With r²SCAN+rVV10, we obtain for Au<sub>3</sub>K<sub>2</sub>RbAs<sub>2</sub> (R-3m, No. 166) a nearest neighbours (Au–As) of 2.51 Å, a nearest neighbours (K–As) of 3.28 Å and a nearest neighbours (Rb–Au) of 3.82 Å.
With r²SCAN+rVV10, we obtain for BiY<sub>6</sub>Sb<sub>3</sub>Te<sub>2</sub> (C2/m, No. 12) an interband ε2 (0.5 eV) of 1.9, an interband ε2 (0.75 eV) of 0.53, an interband ε2 (1 eV) of 0.97, an interband ε2 (1.25 eV) of 3.5, an interband ε2 (1.5 eV) of 4.7 and an interband ε2 (2 eV) of 6.5.
Calculations on Y<sub>3</sub>As<sub>2</sub>S (Immm, No. 71) with r²SCAN yield an absorption of a small sphere in water (400 to 700 nm) of 8.7 μm²/μm³ and an absorption of a small sphere in water (700 to 1350 nm) of 20 μm²/μm³.
Calculations on La6CoSn2 (Fm-3m) with r²SCAN yield an electrons per atom (filled shells, Sn 5s) of 1.4, a band centre from the Fermi level (filled shells, Sn 5s) of -7.00 eV, an electrons per atom (filled shells, Sn 5p) of 3.0 and a band centre from the Fermi level (filled shells, Sn 5p) of -1.74 eV.